DFT results

Task: estimate the DFT-r2SCAN result for KAg$_3$Cd(CN)$_6$ (P312).
Answer: r2SCAN-calculated gap in the absence of spin-orbit effects 2.72 eV

Q: What does DFT-r2SCAN give for rubidium stannate (Cmcm)?
A: The r2SCAN-calculated gap in the absence of spin-orbit effects is 2.97 eV.

Q: What does DFT-r2SCAN give for Cs$_2$Th$_2$S$_5$ (Cmce)?
A: The r2SCAN-calculated gap in the absence of spin-orbit effects is 1.54 eV.

Q: What does DFT-r2SCAN give for K2CaZrSe4 (P2/m)?
A: The r2SCAN-calculated gap in the absence of spin-orbit effects is 1.06 eV.